First-principles data

Formula  System  Functional  Remark  Result
AlCl3 adsorbed on α-cristobalite SiO2(101) with 2.4 –OSi(CH3)3 and 2.4 –OH per nm²  coverage 0.61 per nm², intact  HSE06-D3//r2SCAN+rVV10  not checked against measurements; distant slab atoms move, so it may depend on the cell's size; one of several forms of this termination; counts from the monomer, though the vapour can be largely dimers  adsorption energy (negative if bound) -1.65 eV
bare Mo(110)  surface Mo atom (bonded to H and 10 Mo; level with the adsorbate-free surface's top heavy atom; one of 4 alike) beside the adsorbed product of the step H2 → H* + H* (H2 dissociates at a bond to H), coverage 0.89 per nm²  r2SCAN on r2SCAN+rVV10 geometries  the product may have lower forms  Bader charge of Mo (ground state) 0.08 e; Bader charge of Mo (with the core hole, counting its charge) -0.35 e
nickel grain-boundary diffusion along the CSL Σ5 (310)[001] symmetric tilt boundary in face-centred cubic copper  -  RPBE  the same calculation in r2SCAN missed its lab check  segregation energy from its most stable site in bulk Cu (negative if bound) 0.00 eV
free-standing (110) film of 8 cation layers cut from zinc blende (F-43m) GaN  indexed on a 4.5 × 4.5 × 4.5 Å cell, bare  HSE06 on r2SCAN+rVV10 geometries  not checked against measurements; the k-mesh can miss a band edge  electron affinity (from the bulk band edge, mean of both faces) 3.57 eV